First-principles data

We ran hybrid DFT (HSE06) on Bi on the Ge site in Ge3N4 (space group I-43d, #220) (Bi doping level: 16.7%) and found that its calculated largest Eg near the Fermi energy is 0.622 eV and its calculated ε(lowest unoccupied) − ε(highest occupied) is 0.000 eV.